PBE0-D3(BJ)/SMD//B3LYP-D4 gives the aqueous etch step in which H2O cleaves the Si-Si bond of Si(SiH3)(SnH3)(OH)-SiH3 (cluster model of SiGeSn) (model with 3 extra explicit waters, reacting directly in pure water without forming an adduct) (remark: this method missed its lab check) an activation free energy at 25 °C (largest rise from the reactants or any earlier minimum) of 116.2 kJ mol⁻¹ and a log10 of the pseudo-first-order Eyring rate constant per bond in s⁻¹ at 25 °C in pure water of -7.6.
LC-ωPBE-D3(BJ)/SMD//B3LYP-D4 predicts that the acidic hydrolysis of Si(OH)3-F with H3O⁺ in aqueous solution (Si–F bond scission) (1 M etchant, 3 more waters treated explicitly, associative channel) (remark: this method missed its lab check; probably too high, as the hydronium must stay beside the bond) has an activation free energy at 25 °C (largest rise from the reactants or any earlier minimum) of 98.3 kJ mol⁻¹ and a log10(k_Eyring/s⁻¹) per bond at 25 °C with 1 mol/L etchant of -4.4.
LC-ωPBE-D3(BJ)/SMD//B3LYP-D4 gives the aqueous Sn(OH)3-OSn(OH)3 + HF reaction (Sn–O cleavage, SnO2 cluster model) (explicit solvation by 2 extra H2O, etchant conc. 1 M, alternate mechanism to the lowest found, via initial addition of the new ligand to the metal) (remark: this method missed its lab check; the metal has fewer neighbors than in many solids, so may react far more easily than its film; the metal may hold too few waters; ωB97M-V's barriers on metals are below measured ones; forms with a further bridge, which can be much lower, were left out) an activation free energy at 25 °C (largest rise from the reactants or any earlier minimum) of 44.6 kJ mol⁻¹.
ωB97M-V/SMD//B3LYP-D4 gives the combined attack of HF and H3O⁺ on a Si(OSiH3)(OH)F-OSiH3 cluster representing SiO2 with Si–O bond rupture in aqueous medium (1 M pre-complexed etchant, +3 explicit H2O, associative route) (remark: this method missed its lab check) an activation free energy at 25 °C (largest rise from the reactants or any earlier minimum) of 52.8 kJ mol⁻¹ and a log10 of the per-bond transition state theory rate in s⁻¹ at 25 °C with 1 M preformed etchant complex of 3.5.
ωB97M-V/C-PCM//B3LYP-D4 gives Si-Si bond cleavage in Si(OH)3-SiH3 (a cluster model of silicon) by F⁻ in aqueous solution (no further explicit waters, etchant at 1 mol/L, associative path) (remark: this method missed its lab check; with so few waters the separated reactants lie too high, so the etchant seems too reactive) an activation free energy at 25 °C (largest rise from the reactants or any earlier minimum) of 18.1 kJ mol⁻¹ and a log10(k_Eyring/s⁻¹) per bond at 25 °C with 1 mol/L etchant of 9.6.
ωB97M-V/SMD//B3LYP-D4 predicts that the aqueous-phase Si-Si bond-breaking reaction of HF with SiH2(OH)-Si(SiH3)(GeH3)2 (a model compound for SiGe) (1 M etchant, 3 more waters treated explicitly, associative channel) (remark: this method missed its lab check) has an activation free energy at 25 °C (largest rise from the reactants or any earlier minimum) of 59.5 kJ mol⁻¹, a log10(k_Eyring/s⁻¹) per bond at 25 °C with 1 mol/L etchant of 2.4 and a common logarithm of the per-bond second-order rate constant k_2 in L mol⁻¹ s⁻¹ (Eyring theory, 25 °C, infinite dilution) of 2.4.
DLPNO-CCSD(T)/CBS//B3LYP-D4 plus ωB97M-V/SMD solvation predicts that the aqueous cleavage of the Si-O bond of Si(CH3)3-OSiH3 (a cluster model of a low-k organosilicate) by HF2⁻ (3 further explicit waters, etchant at 1 mol/L, an alternative to the lowest path found, direct path with no adduct) (remark: this method missed its lab check) has an activation free energy at 25 °C (largest rise from the reactants or any earlier minimum) of 92.1 kJ mol⁻¹.
LC-ωPBE-D3(BJ)/SMD//B3LYP-D4 predicts that the aqueous cleavage of the Si-N bond of Si(NH2)3-N(SiH3)2 (a cluster model of silicon nitride) by HF with H3PO4 (3 further explicit waters, etchant at 1 mol/L, its parts already together, an alternative to the lowest path found, associative path) (remark: this method missed its lab check; ωB97M-V's Si-N barriers are far below those from measured etch rates) has an activation free energy at 25 °C (largest rise from the reactants or any earlier minimum) of 131.6 kJ mol⁻¹.